Calculations on an O atom (neighbours Ga at 1.80 Å (which has 4 O), Zn at 1.99 Å (4 O), Zn at 2.04 Å (5 O)) in am-InGaZnO4 (defect-free, quenched sample 1, rearranged to a lower form, 1 eV broadening, energy scale calibrated to ZnO's measured peak) with r²SCAN with half a core hole (remark: not checked against measurements; a learned potential made the glass) yield a peak cross-section of the O K-edge absorption (1st of 3 peaks) of 0.74 Mb, a peak cross-section of the O K-edge absorption (2nd of 3 peaks) of 1.18 Mb and a peak cross-section of the O K-edge absorption (3rd of 3 peaks) of 1.06 Mb.